Calculated properties

According to RPBE, isolated Co_ad on Cu(111) with a 1/4 ML Cl adlayer (remark: the same calculation in r2SCAN+rVV10 missed its lab check on metal adatoms; the added element's arrangement is assumed) has an adsorption energy relative to the free atom (negative = bound) of -3.364 eV.

At the rev-vdW-DF2 level, a single Cr adatom on bare RuAl(110) (remark: the same calculation in r2SCAN+rVV10 missed its lab check on metal adatoms) shows an adsorption energy relative to the free atom (negative = bound) of -3.355 eV.

According to r2SCAN+rVV10, a lone Mo adatom on the Ta-alloyed Al(111) surface, with Ta in 25% of top-layer sites (remark: this method missed its lab check on metal adatoms; the added element's arrangement is assumed) has an adsorption energy relative to the free atom (negative = bound) of -2.728 eV.

According to RPBE, an isolated Mo adatom on 2 ML of pseudomorphic Co on Rh(111) (remark: the same calculation in r2SCAN+rVV10 missed its lab check on metal adatoms; it's partly embedded in the top layer; functionals disagree on its spin; the added element's arrangement is assumed) has an adsorption energy relative to the free atom (negative = bound) of -3.938 eV.

At the RPBE level, a single Nb adatom on W(100) (remark: the same calculation in r2SCAN+rVV10 missed its lab check on metal adatoms) shows an adsorption energy relative to the free atom (negative = bound) of -6.769 eV.

According to r2SCAN+rVV10, a chlorine adatom on nickel (100) (remark: not checked against measurements) has an adsorption energy relative to the free atom (negative = bound) of -4.265 eV.

According to r2SCAN+rVV10, a single Ti adatom on bare ZrN(100) (remark: this method missed its lab check on metal adatoms; the program warned about an electronic state) has an adsorption energy relative to the free atom (negative = bound) of -3.137 eV.

According to HSE06+D3(BJ)//r2SCAN+rVV10, Al_1 on bare monoclinic ZrO₂(1̄11) (remark: the same calculation in r2SCAN+rVV10 missed its lab check on metal adatoms) has an adsorption energy relative to the free atom (negative = bound) of -2.607 eV.

At the r2SCAN+rVV10 level, a vanadium adatom on ruthenium (0001) (remark: this method missed its lab check on metal adatoms) shows an adsorption energy relative to the free atom (negative = bound) of -4.984 eV.

At the HSE06+D3(BJ)//r2SCAN+rVV10 level, a single Cu adatom on monolayer WS2 (remark: the same calculation in r2SCAN+rVV10 missed its lab check on metal adatoms) shows an adsorption energy relative to the free atom (negative = bound) of -1.093 eV.

At the r2SCAN+rVV10 level, a single Ga adatom on bare cubic TaN(100), distorted (remark: this method missed its lab check on metal adatoms; the slab's magnetism may be an artefact; a soft, vacancy-free slab, unlike the real crystal) shows an adsorption energy relative to the free atom (negative = bound) of -2.829 eV.

At the rev-vdW-DF2 level, a single Ru adatom on monolayer MoSe₂ (remark: the same calculation in r2SCAN+rVV10 missed its lab check on metal adatoms) shows an adsorption energy relative to the free atom (negative = bound) of -2.800 eV.

At the rev-vdW-DF2 level, Al on C(111) diamond fully capped with H (one per top C atom), single-adatom limit (remark: the same calculation in r2SCAN+rVV10 missed its lab check on metal adatoms) shows an adsorption energy relative to the free atom (negative = bound) of -0.280 eV.

According to r2SCAN+rVV10, a single Al adatom on bare WC(0001), ending in W (remark: this method missed its lab check on metal adatoms) has an adsorption energy relative to the free atom (negative = bound) of -3.461 eV.

According to rev-vdW-DF2, a single Zn adatom on uncoated NiAl(110) (remark: the same calculation in r2SCAN+rVV10 missed its lab check on metal adatoms) has an adsorption energy relative to the free atom (negative = bound) of -1.022 eV.

At the r2SCAN+rVV10 level, Ni/Pt(111) (single adatom, 3% biaxial tensile strain) (remark: this method missed its lab check on metal adatoms; the slab's magnetism may be an artefact) shows an adsorption energy relative to the free atom (negative = bound) of -4.237 eV.

According to RPBE, an iridium adatom on niobium (110) (remark: the same calculation in r2SCAN+rVV10 missed its lab check on metal adatoms) has an adsorption energy relative to the free atom (negative = bound) of -7.002 eV.

At the RPBE level, Au/Co(0001) (single adatom, 1.5% biaxial tensile strain) (remark: the same calculation in r2SCAN+rVV10 missed its lab check on metal adatoms) shows an adsorption energy relative to the free atom (negative = bound) of -2.615 eV.

At the DFT (PBEsol) level, an isolated Au adatom on Ag(111) under 3% biaxial compressive strain (remark: the same calculation in r2SCAN+rVV10 missed its lab check on metal adatoms) shows an adsorption energy relative to the free atom (negative = bound) of -2.808 eV.

According to DFT (PBEsol), one nickel atom adsorbed on a 1T-phase ZrS₂ monolayer (remark: the same calculation in r2SCAN+rVV10 missed its lab check on metal adatoms) has an adsorption energy relative to the free atom (negative = bound) of -5.524 eV.

At the HSE06+D3(BJ)//r2SCAN+rVV10 level, a single Zn adatom on uncoated GaAs(110) (remark: the same calculation in r2SCAN+rVV10 missed its lab check on metal adatoms) shows an adsorption energy relative to the free atom (negative = bound) of -0.983 eV.

According to HSE06+D3(BJ)//r2SCAN+rVV10, a single In adatom on Si(100)-(2×1), with one OH and one H on each dimer, and every OH on the same side of the row (remark: the same calculation in r2SCAN+rVV10 missed its lab check on metal adatoms; may depend on the cell and k-mesh) has an adsorption energy relative to the free atom (negative = bound) of -1.578 eV.

According to RPBE, a single Ge adatom on bare tetragonal W2N(001), of the β-Mo2N type (remark: not checked against measurements; the surface is metastable, as it has a lower form) has an adsorption energy relative to the free atom (negative = bound) of -4.608 eV.

According to rev-vdW-DF2, one tin atom adsorbed on a 1T-phase PtSe₂ monolayer (remark: the same calculation in r2SCAN+rVV10 missed its lab check on metal adatoms) has an adsorption energy relative to the free atom (negative = bound) of -1.839 eV.

According to rev-vdW-DF2, a single Na adatom on monolayer MoTe₂ (remark: the same calculation in r2SCAN+rVV10 missed its lab check on metal adatoms) has an adsorption energy relative to the free atom (negative = bound) of -0.855 eV.

At the RPBE level, a single V adatom on Pd(111) (remark: the same calculation in r2SCAN+rVV10 missed its lab check on metal adatoms; functionals disagree on its spin; the slab's magnetism may be an artefact) shows an adsorption energy relative to the free atom (negative = bound) of -4.203 eV.

At the DFT (PBEsol) level, a tin adatom on tantalum (100) (remark: the same calculation in r2SCAN+rVV10 missed its lab check on metal adatoms) shows an adsorption energy relative to the free atom (negative = bound) of -5.344 eV.